Calculated properties

Calculations on an O atom (bonded to 1 In, 1 Ga and 1 Zn; 2.65 Å from the defect) at an O vacancy holding two H (charge +2; as one H on metal and a hydroxyl; the missing O was bonded to 2 Ga and 1 Zn; nearest metals Ga at 2.0 Å, Zn at 2.1 Å, Ga at 2.5 Å, Ga at 3.1 Å and In at 3.4 Å) in amorphous InGaZnO<sub>4</sub> with HSE06 on r²SCAN geometries (remark: such values missed their lab check; a learned potential made the glass) yield a nuclear quadrupole coupling constant C_Q of ¹⁷O of 5.13 MHz.